Crystal; Symmetry; System; Theory; Result
YGa2Ge2; P-3m1, #164; -; GGA-PBEsol; "lowest zone-center optical phonon frequency (negative if imaginary) 83.33 1/cm; ab-plane electron-phonon resistivity at 300 K 14.24 μΩ cm; c-axis resistivity due to electron-phonon scattering at 300 K 31.84 μΩ cm; electron-phonon mass enhancement parameter λ 0.340; electron mean free path at 300 K 11.30 nm"
Rh2PtIn; I4/mmm, #139; -; PET-MAD-S 1.6 (machine-learned potential); lowest zone-center optical phonon frequency (negative if imaginary) 131.7 1/cm
GaAl3As3Sb; Cm, #8; -; GGA-PBEsol; lowest zone-center optical phonon frequency (negative if imaginary) 54.05 1/cm
ordered In0.5Ga0.5S; R3m, #160; -; HSE06+D3(BJ); lowest zone-center optical phonon frequency (negative if imaginary) 25.86 1/cm
ZrTiTe4Br4; C2; -; rev-vdW-DF2; lowest zone-center optical phonon frequency (negative if imaginary) 46.83 1/cm
Na2H2ClF3; Pm; +4.5% biaxial strain in the (001) plane, other dimensions held; r²SCAN; lowest zone-center optical phonon frequency (negative if imaginary) 63.50 1/cm
Sc2RhPt; P4/mmm; -; r²SCAN; lowest zone-center optical phonon frequency (negative if imaginary) 93.90 1/cm
stannite Cu2ZnGeSe4; I-42m, #121; ε_[100] = -3.6%, uniaxial; SG4; lowest zone-center optical phonon frequency (negative if imaginary) 51.08 1/cm